Calculated properties

TlSe-type In₀.₅Ga₀.₅Se, uniaxially strained by +2.4% along [110], zero transverse strain
functional: BEEF-vdW
energy relative to the unstrained structure: 1.541 meV atom⁻¹
uniaxial stress (+ tensile, − compressive): 0.806 GPa

W₅Mo₄ (I4/mmm), uniaxially strained by +4.5% along [110], zero transverse strain
functional: PET-OMAD-S (machine-learned potential)
energy relative to the unstrained structure: 37.88 meV atom⁻¹
uniaxial stress (+ tensile, − compressive): 16.66 GPa

gamma-InSe (R3m), uniaxially strained by +2% along [11̄00], zero transverse strain
functional: PET-OMAD-S+D3(BJ) (machine-learned potential)
energy relative to the unstrained structure: 2.219 meV atom⁻¹
uniaxial stress (+ tensile, − compressive): 1.290 GPa

Hf4Pt4Zn3Cd (P-1), -1.2% biaxial strain in the (010) plane
functional: MACE-MPA-0 (machine-learned potential)
energy relative to the unstrained structure: 4.176 meV atom⁻¹
average in-plane normal stress (+ tensile, − compressive): -3.185 GPa

NbAs (I4₁md), shear strain of +2.25% between the [100] and [001] directions
functional: DFT-LDA
energy relative to the unstrained structure: 2.025 meV atom⁻¹
shear stress τ: 1.946 GPa

TiCo₂Sn (P4/mmm), (001) plane strained biaxially by +1%, remaining dimensions unchanged
functional: MACE-MPA-0 (machine-learned potential)
energy relative to the unstrained structure: 3.186 meV atom⁻¹
average in-plane normal stress (+ tensile, − compressive): 3.506 GPa

Ca3LaSe4 (Cmmm), -2.25% uniaxial strain along [010], other dimensions held
functional: PET-OMAD-S (machine-learned potential)
energy relative to the unstrained structure: 5.662 meV atom⁻¹
uniaxial stress (+ tensile, − compressive): -3.240 GPa

Nb₂WCo₄Ag (Pmmm), -3% axial strain in the [100] direction
functional: PET-OMat-S (machine-learned potential)
energy relative to the unstrained structure: 4.588 meV atom⁻¹
uniaxial stress (+ tensile, − compressive): -3.521 GPa

inverse perovskite Sc₃InN, +2.4% (111) biaxial strain
functional: DFT (r2SCAN)
remark: doubtful
energy relative to the unstrained structure: 15.49 meV atom⁻¹

MgCd₄S₃Te₂ (R3m), -1.5% axial strain in the [0001] direction
functional: DFT (PBEsol)
energy relative to the unstrained structure: 1.287 meV atom⁻¹
uniaxial stress (+ tensile, − compressive): -0.890 GPa

Al₄CO₄ (Cmc2₁), +1.5% axial strain in the [001] direction
functional: r2SCAN+D4
energy relative to the unstrained structure: 1.278 meV atom⁻¹
uniaxial stress (+ tensile, − compressive): 2.514 GPa

CdZnS2 (P3m1), +2% biaxial strain in the (0001) plane, other dimensions held
functional: Stillinger-Weber (force field)
energy relative to the unstrained structure: 10.31 meV atom⁻¹
average in-plane normal stress (+ tensile, − compressive): 3.603 GPa